Calculated properties

compound	system	theory	Bader charge of reacting P (TS) [e]	Bader charge of reacting H (TS) [e]
otherwise H-covered (000-1) surface of 4H-SiC	reaction PH3(g) → PH2* + H* (dissociative adsorption) at two neighbouring top atoms (bare C and bare C), cell cross-section 0.98 nm² parallel to the surface	r2SCAN+rVV10	2.24	-0.10